First-principles data

Q: What does r2SCAN+rVV10 give for monoclinic Na2Mn2PaTe6 [C2/m, monoclinic]?
A: The local magnetic moment on Mn is 4.27 Bohr magnetons and the local magnetic moment on Pa is 0.33 Bohr magnetons.

Task: estimate the hybrid DFT (HSE06) result for monoclinic Li2ScUS4 [P2/m, monoclinic].
Answer: computed bandgap energy 0.00 eV